Simulation summary

* HfTi3P2 (space group I4mm): MS2 density of states within about 0.4 eV of the Fermi level 0.575 states/eV per atom
* MoN (space group P3m1), hydrogen-on-nitrogen substitution, 1 in 18: HISS density of states within about 0.4 eV of the Fermi level 0.391 states/eV per atom
* Ni3AuInBi (space group P3m1), neutral Ni vacancy (next to 2 Au, 3 Bi, 3 In and 6 Ni), 36-atom cell: HSE density of states within about 0.4 eV of the Fermi level 0.366 states/eV per atom
* L21 MnFe₂Si, platinum-on-silicon substitution, 1 in 8: GGA-PBEsol density of states within about 0.4 eV of the Fermi level 0.953 states/eV per atom, spin polarisation near the Fermi level 65.94 %, net spin moment of the cell 20.7 μB, largest spin moment on one atom 2.352 μB
* PtAg3 (space group Pm-3m): LDA density of states within about 0.4 eV of the Fermi level 0.366 states/eV per atom
* fluorite-type PtIn₂: AM05+SOC density of states within about 0.4 eV of the Fermi level 0.395 states/eV per atom
* ordered Ge₀.₅Si₅.₅C (space group Cm), neutral carbon vacancy (site 1 of 2), 28-atom cell: HISS (remark: doubtful: a label or description may not fit the structure that was computed) density of states within about 0.4 eV of the Fermi level 0.094 states/eV per atom
* L12 Ni3Sn (space group Pm-3m), Ag substituting for Ni, 1 in 24: r²SCAN density of states within about 0.4 eV of the Fermi level 0.643 states/eV per atom